Within HSE06, the (Mg(Al) + Si(Al)) complex in θ-Al2O3 (lowest-energy configuration for each charge state) (remark: the pair may not be bound; a charge isn't stable at this strain; not checked against measurements) is found to have a formation energy at +2% (001) biaxial strain relative to the unstrained crystal, charge state -2, Fermi level at the valence band maximum of -223 meV.